First-principles data

* amorphous InGaZnO4 of low density (5.24 g/cm³), O atom (bonded to 1 In, 2 Ga and 1 Zn; to 1 In, 1 Ga and 1 Zn without the defect; 3.36 Å from the defect) at an O vacancy holding one H (charge -1; as H on metal; the missing O was bonded to 1 In, 2 Ga and 1 Zn; nearest metals Zn at 1.6 Å, In at 2.0 Å, Ga at 2.3 Å, In at 3.2 Å and Ga at 3.4 Å): DFT-r2SCAN (remark: not checked against measurements; a learned potential made the glass; it may ionize in a larger cell; metals trap two of the electrons, and in HSE06 such forms are almost never as stable as charge +1; without the cell's charged background, about 0.2 eV higher per unit of positive charge; with the core hole its sign may differ) initial-state ΔBE(O 1s) vs. the O mean in the defect-free film -0.07 eV, initial-state contribution to the O 1s binding energy shift, referenced to the same atom with no defect present 0.61 eV